{"formula": "amorphous InGaZnO4 (a-InGaZnO4)", "case": "nearest metal to an H on metal at interstitial H (charge -1)", "xc": "HSE06 ΔSCF on r2SCAN geometries", "remark": "not checked against measurements; a learned potential made the glass; some sites include a lasting rearrangement of the glass; most sites probably have a lower form", "dispersion (1 s.d.) of indium 3d core-level shifts among the 17 such sites occupied by indium [eV]": 0.22, "dispersion (1 s.d.) of zinc 2p core-level shifts among the 31 such sites occupied by zinc [eV]": 0.24}